We ran DFT-HSE06 on Cu2CoSiO5 [C2/c] (temperature: 300, grain: 50) and found that its four-phonon scattering fraction for heat-carrying phonons at room temperature (BTE, HSE06) is 12.4 %, its HSE06 BTE mean free path Λ50 at 50% thermal conductivity accumulation at room temperature is 4.0 nm and its proportion of κ_lat remaining with grain-boundary scattering in 50 nm grains at room temperature (HSE06 hybrid functional) is 87.8 %. We ran DFT-HSE06 on AlMoO₃ [P2₁/m] (temperature: 300) and found that its four-phonon scattering fraction for heat-carrying phonons at room temperature (BTE, HSE06) is 3.1 % and its HSE06 BTE mean free path Λ50 at 50% thermal conductivity accumulation at room temperature is 52.1 nm.